Calculated properties

- cobalt monosilicide (CoSi) (P213), interstitial He atom (He_i), minimum-energy configuration, He dissolved from the elemental gas: RPBE on rescaled r2SCAN geometries (remark: not checked against measurements) solution energy (without zero-point energy) 5.78 eV, solution energy (with zero-point energy from r2SCAN) 5.90 eV
- cyclo[CH2CH2CHCHCH]* → CpH* + H* on Si-terminated Mo5Si3(110): optB88-vdW//rev-vdW-DF2 (remark: not checked against measurements) reaction energy (each species adsorbed separately) -0.30 eV
- fluorinated α-Al2O3(0001) with 15.3 F/nm², reaction Al(NH2)* + F* + NH3(g) → Al(NH2)2* + HF(g) at a top Al atom (originally bonded to 3 O and 3 F), surface unit cell of 1.37 nm²: HSE06-D3(BJ)//r2SCAN+rVV10 (remark: not checked against measurements; a state may be metastable) reaction energy of the ligand's uptake 0.79 eV
- HfS2 (P-3m1) with Ta on 11.1% of the Hf sites (1.7×10²¹ cm⁻³), bulk layered crystal, periodic array of neutral dopants, at the undoped r2SCAN+rVV10 lattice, site symmetry -3m: r2SCAN+rVV10 (remark: not checked against measurements) mean nearest-neighbor distance of Ta 2.489 Å, displacement of Ta from the lattice site 0.00 Å, magnetic moment per dopant 0.84 μB, mean nearest-neighbor distance of the replaced atom in the undoped host 2.539 Å
- gas-phase dissociative ionization e⁻ + SiI(NMe2)3 → SiI(NMe2)2 + NMe2⁺ (rearranged) + 2 e⁻: PBE0-D3(BJ)//ωB97X-D3(BJ) (remark: not checked against measurements) thermochemical threshold energy at 0 K 9.76 eV
- beta-gallia, complex formed by Fe substituting for Ga and Li substituting for Ga (Fe_Ga–Li_Ga), charge -1, spin 2, on the Ga site with 4 O at a mean 1.84 Å and the Ga site with 6 O at a mean 2.00 Å, about C1 symmetry, nucleus: Fe with 6 O at 1.70 to 2.12 Å, part of the defect and with the most spin: DFT-HSE06 net spin on the atom (in its Voronoi cell) 3.555 electrons, net s spin on the atom (in its PAW sphere) 0.011 electrons, net p spin on the atom (in its PAW sphere) 0.013 electrons, net d spin on the atom (in its PAW sphere) 3.490 electrons
- dangling bond on a Ge atom bound to three Si atoms in the vicinity of the unstrained Si0.75Ge0.25(001)–SiO2 interface, 0.5 Å into the Si0.75Ge0.25 from interface 2, total charge 0, reaction: Ge-H → bare Ge + H in a nearby bond: HISS (remark: one path at one site in one model; the products have a lower arrangement; the same calculation in HSE06 missed its lab check) reaction energy (final less initial state) 2.21 eV
- W (Im-3m), Al-O pair (Al on W's site and interstitial O), 108-site supercell, 1.76 Å apart, sharing no host neighbours, O beside 5 W: PBEsol on rescaled r2SCAN geometries (remark: not checked against measurements; the interaction reaches far, so further shells and periodic images may matter) binding energy (positive if they attract) 1.308 eV
- MoF5* → MoF4* + F* on Mo-precovered, Si-terminated tetragonal MoSi2(112) (19.4 Mo/nm²), 1.24 nm² surface supercell: optB88-vdW//rev-vdW-DF2 (remark: the same calculation in rev-vdW-DF2 missed its lab check on clean surfaces' barriers; the surface itself rearranges; the barrier may be far too high, as the top wasn't joined to the reactant; no saddle, as the path falls straight to the products; further bonds break past the saddle) energy of the proposed path's top relative to the gas-phase reactant -5.65 eV
- amorphous oxide with a metal composition of In:Ga:Zn = 10:1:1, In atom (bonded to 4 O and 1 H; to 5 O without the defect; 1.99 Å from the defect) at an O vacancy with one H 2.6 Å away (charge -1; as H on metal; the missing O was bonded to 3 In; the metals nearest to the vacant site are In at 1.9 Å, In at 2.2 Å, In at 2.3 Å, In at 2.9 Å and Zn at 3.2 Å): LAK on r2SCAN geometries (remark: such values missed their lab check, which had only other elements; a learned potential made the glass; it may ionize in a larger cell; metals trap two of the electrons, and in HSE06 such forms are almost never as stable as charge +1) quadrupole coupling C_Q of ¹¹⁵In 117 MHz
- the gas-phase ligand exchange MoOF4 + SiH2I2 → MoOF3I + SiH2FI: CCSD(T)//ωB97X-D3(BJ) (remark: not checked against measurements) reaction enthalpy at 298 K -39.0 kJ/mol
- CH3CNCH3* → CH3NCCH2* + H* on Al/Cu-terminated η2-CuAl(001) (axes b < c < a): rev-vdW-DF2 (remark: this method missed its lab check) activation barrier from the adsorbed reactant 1.11 eV
- the transition state in the aqueous oxidation of the Si-H bond of SiH2(SiH3)-H (a cluster model of silicon) by peracetic acid with HF, 3 further explicit waters, etchant at 1 mol/L, its parts already together, one-step oxidation; at this point: Si-O forms, H-O forms, Si-H breaks, O-O breaks and H transfer: B3LYP-D4/C-PCM Si-H distance (bond to the leaving group) 1.564 Å, magnitude of the imaginary frequency 688 cm-1, Si-O distance (forming bond) 1.827 Å, angle between the forming bond and the bond to the leaving group 62 degrees
- amorphous InGaZnO4 (cooled at 3 K/ps), O atom (neighbours Zn at 1.99 Å (which has 4 O), In at 2.04 Å (4 O), In at 2.10 Å (5 O); 2.31 Å from the defect) at an O vacancy (charge +2; the missing O was bonded to 2 In, 1 Ga and 1 Zn; nearest metals In at 2.3 Å, Zn at 2.4 Å, In at 2.4 Å, Ga at 2.7 Å and Zn at 3.2 Å): LAK with a full core hole on r2SCAN geometries (remark: such values missed their lab check; a learned potential made the glass) shift of the onset of the O K-edge absorption (relative to the same atom without the defect) -1.08 eV, shift of the centroid of the O K-edge absorption (relative to the same atom without the defect) -0.18 eV
- a shorted capacitor of tetragonal (P4mm) PbZr0.5Ti0.5O3 (001) between V(001) electrodes, 17 cation planes thick, ending in (Zr,Ti)O2, ordered alloy, bcc V strained to fit the film, abrupt single-domain model, at the interface that the polarization points toward: r2SCAN+rVV10 (remark: not checked against measurements; the electrode is strained by up to 5.3%) areal density of contacts from the film's O to the electrode's V 12.6 per nm², shortest length of contacts from the film's O to the electrode's V 2.06 Å, mean length of contacts from the film's O to the electrode's V 2.06 Å, areal density of contacts from the film's Ti to the electrode's V 15.7 per nm², shortest length of contacts from the film's Ti to the electrode's V 2.72 Å, mean length of contacts from the film's Ti to the electrode's V 2.85 Å
- W2C (P-31m), V migration by the vacancy mechanism, on W's site, paired with a vacancy of W: optB86b-vdW on r2SCAN geometries (remark: not checked against measurements) solute-vacancy binding energy (positive if they attract) -0.02 eV
- (101) surface of α-cristobalite SiO2 with a single-silanol density of 4.9 nm⁻², C atom (in a molecule with no bond to the surface; bonded to 3 H and C; one of 2 alike) of intact adsorbed Et2S, at a coverage of 0.61/nm²: PBEsol ΔSCF on r2SCAN+rVV10 geometries (remark: its lab check passed, but had no case like this) core-level C 1s binding energy (from the vacuum level of the adsorbate-free surface, calibrated to one measured line) 290.21 eV
- elementary step HCOOH* → HCOO* + H* on the Ru(0001) surface precovered by 1.3 chd nm⁻², 1.59 nm² cell, chd: 1,3-cyclohexadiene: harmonic transition-state theory on r2SCAN+rVV10//rev-vdW-DF2 (remark: the same calculation in rev-vdW-DF2 missed its lab check on clean surfaces' barriers; the search may have missed a lower arrangement of the layer; any barrier to entering the layer is left out) log10 of the reaction probability per collision from the gas (300 °C, if the layer doesn't block it) 0.0
- amorphous oxide with a metal composition of In:Ga:Zn = 3:2:1, O atom (bonded to 2 In and 1 Ga at 1.80 to 2.18 Å), quenched, defect-free, sample ID 8: HSE06 on r2SCAN geometries (remark: such values missed their lab check; a learned potential made the glass) quadrupole coupling C_Q of ¹⁷O 5.51 MHz
- tin-doped Hf0.5Zr0.5O2, antipolar orthorhombic phase (Pbca), dopant concentration 6.25% of cation sites, -2% biaxial strain relative to the polar phase's (001) plane, lowest-energy orientation for this phase, one Hf15Zr15Sn2O64 SQS cell: r2SCAN+rVV10 effective coordination number of Sn 6.8, mean bond length of Sn 2.131 Å, effective coordination number of Hf 6.8, mean bond length of Hf 2.137 Å, effective coordination number of Zr 6.8, mean bond length of Zr 2.149 Å
- amorphous oxide with a metal composition of In:Ga:Zn = 1:2:1, O atom (neighbours Ga at 1.82 Å (which has 3 O), Ga at 1.87 Å (4 O), In at 2.38 Å (5 O); 2.36 Å from the defect) at an O vacancy holding one H (charge +1; as H on metal; the missing O was bonded to 1 In and 2 Ga; nearest metals Ga at 1.9 Å, In at 2.1 Å, Ga at 2.4 Å, Zn at 2.8 Å and In at 3.6 Å): DFT-r2SCAN (remark: such values missed their lab check; a learned potential made the glass) quadrupole coupling C_Q of ¹⁷O 6.80 MHz, field-gradient asymmetry η 0.26
- clean (10-10) face of AlN, reaction NH3(g) → NH2* + H* (dissociative adsorption; NH2 goes to the Al atom and H to the N atom) at two top atoms that face each other across a trough (bare Al and bare N), surface cell area 1.23 nm²: rev-vdW-DF2//r2SCAN+rVV10 (remark: not checked against measurements) adsorption energy before reaction (negative if bound) -1.82 eV, reaction energy (from the separated reactants to the product) -1.93 eV
- titanium silicocarbide (Ti3SiC2) (P63/mmc), Ge interstitial migration: DFT-r2SCAN Bader charge of Ge (at the transition state) -1.03 e, magnetic moment of Ge (at the transition state) 0 μB, relaxation volume (at the transition state) 12.3 Å³, shortest Ge-Si distance (at the transition state) 2.39 Å, shortest Ge-Ti distance (at the transition state) 2.64 Å
- single Al adatom on 3%-biaxially-tensile-strained monolayer WS2: r2SCAN+rVV10 in VASP (remark: this method missed its lab check on barriers; the program warned about an electronic state; may depend on the cell and k-mesh) hopping diffusion barrier in the easiest direction 0.281 eV
- clean Mo(110), surface Mo atom (bonded to 10 Mo, and to 2 C and O of the adsorbate; 0.1 Å above the adsorbate-free surface's top heavy atom) beside intact adsorbed Ru(acac)3, at a coverage of 0.65/nm²: r2SCAN ΔSCF on r2SCAN+rVV10 geometries (remark: its lab check passed, but had no case like this; partly dissociated, with a bond stretched by over 18%; at best metastable, as a reacted form is lower) core-level Mo 3d5/2 binding energy (from the Fermi level, calibrated to one measured line) 227.84 eV, core-level Mo 3d5/2 binding-energy shift (relative to the substrate's own line) -0.05 eV, initial-state part of the Mo 3d5/2 shift (relative to the substrate's own line) 0.03 eV, final-state (screening) part of the Mo 3d5/2 shift (relative to the substrate's own line) -0.08 eV
- substitutional nitrogen (N_O) near the interface in an amorphous Al2O3-on-InGaZn4O7 stack, both layers amorphous, layer: amorphous Al2O3, distance from interface 1: 5.2 Å, bonded atoms: 3 Al: DFT-HSE06 (remark: one site in one model) net spin moment (charge state -1) 0.00 μB, length of the N atom's shortest bond, to Al (charge state -1) 1.778 Å, intrinsic atomic orbital (IAO) charge of the N atom (charge state -1) -1.14 e
- 2H-tungsten diselenide (P63/mmc), Se-site vacancy (V_Se), total magnetic moment 0 μB for q = 0 and 1 μB for q = -1: DFT-HSE06 (remark: from an extrapolated curve; such barriers missed their lab check, and real ones can be far lower) classical capture barrier from the configuration-coordinate curves (electron capture at charge 0) 0.07 eV
- gallium(III) arsenide (GaAs), complex formed by N substituting for As and Se substituting for As (N_As–Se_As), charge 0, spin 1/2, about Cs symmetry, nucleus: Ga with 1 N at 2.07 Å and 3 As at 2.49 to 2.50 Å, 3.29 Å from the atom with the most spin: DFT-HSE06 (remark: this charge is never the stable one; the cell is far too small for this state; rough, as it's sensitive to the k-mesh; the isotropic part lacks core polarization) isotropic ⁶⁹Ga hyperfine coupling a 157 MHz, axial ⁶⁹Ga hyperfine coupling b (A∥ = a + 2b) 5.00 MHz
- freestanding (110)-oriented monoclinic Hf0.5Zr0.5O2 (P21/c) thin film with a thickness of 8 cation layers, Hf and Zr on alternating planes, each surface covered with 3 HCl per 38 Å² cell: one-shot HSE06 on r2SCAN+rVV10 orbitals and geometries (remark: not checked against measurements) surface energy (mean of both faces, relative to the crystal and free HCl at 0 K) -0.14 J/m², energy relative to the bulk monoclinic (P21/c) phase and free HCl at 0 K -42.0 meV per cation, energy of the crystal that it was cut from relative to the bulk monoclinic (P21/c) phase 0.1 meV per cation, energy change from the bare film (per HCl taken up, negative if favorable) -1.259 eV
- fluorinated monoclinic HfO2(-111), with 18.3 F per nm², S atom (bonded to H and C, and to Hf of the surface) of intact adsorbed MeSH, coverage 0.76 per nm²: r2SCAN ΔSCF on r2SCAN+rVV10 geometries (remark: its lab check passed, but had no case like this; the surface is metastable, as it has a lower form; a bond of the surface opens) core-level S 2p3/2 binding energy (from the vacuum level of the adsorbate-free surface, calibrated to one measured line) 170.04 eV
- bare Pd(111), surface Pd atom (bonded to 9 Pd, and to Si of the adsorbate; 0.1 Å above the adsorbate-free surface's top heavy atom; one of 3 alike) beside reacted SiCl4 (split into Cl3Si (on Pd) and Cl (on Pd)), coverage 0.95 per nm²: RPBE ΔSCF on r2SCAN+rVV10 geometries (remark: its lab check passed, but had no case like this; other products may be lower) core-level Pd 3d5/2 binding energy (from the Fermi level, calibrated to one measured line) 335.31 eV, core-level Pd 3d5/2 binding-energy shift (relative to the substrate's own line) 0.22 eV
- Al3Ni2 (P-3m1), D5_13, shear on the (0001) plane in the [-12-10] direction, remaining stresses relaxed to zero: RPBE (remark: the same calculation in r2SCAN missed its lab check; the indices depend on the axes' setting, which may be turned 180° about c from the usual one) ideal shear strength (first peak of the true stress) 12.5 GPa